Computed values

Compound; Symmetry; Method; Result
La6GeTe5; P-3m1; rev-vdW-DF2; computed bandgap 0.00 eV
Cs2NaGdH4F2; I4/mmm; DFT-HSE06; computed Eg^dir 3.48 eV
Zn3BeTe4; I-42m; G0W0 with spin-orbit coupling; computed bandgap 2.82 eV
Ba3InRu2O9; P6_3/mmc; DFT-HSE06; computed Eg^dir 1.64 eV